Calculated properties

PBEsol gives trigonal FrAu3S2 (P-3m1) a Debye temperature (elastic) of 87.08 K. PET-MAD-S 1.6 (machine-learned potential) predicts that orthorhombic Al2InGaAsSb3 (Amm2) has a Debye temperature (elastic) of 250.3 K. AM05 predicts that cubic CrAu3 (Pm-3m) has a Debye temperature (elastic) of 168.7 K. PBEsol predicts that monoclinic Ba2CaTaO6 (C2/m) has a Debye temperature (elastic) of 338.2 K. PBEsol predicts that LiRhTe2 (P-3m1) has a Debye temperature (elastic) of 257.4 K. PBEsol predicts that orthorhombic RuWO5 (Amm2) has a Debye temperature (elastic) of 529.0 K. PET-OMat-S (machine-learned potential) predicts that rhombohedral VFeO3 (R3c) has a Debye temperature (elastic) of 601.4 K. PET-MAD-S 1.6 (machine-learned potential) gives Al6P5As (C222) a Debye temperature (elastic) of 506.2 K. PBEsol predicts that rhombohedral Be2Mg2SeTe3 (R3m) has a Debye temperature (elastic) of 236.5 K. PBEsol predicts that orthorhombic Ti2CSi (Pmc21) has a Debye temperature (elastic) of 771.8 K. PBEsol gives orthorhombic Mo4Pt3Rh (Cmm2) a Debye temperature (elastic) of 451.1 K. PBEsol predicts that monoclinic Zn4TaNbN6 (C2) has a Debye temperature (elastic) of 411.2 K.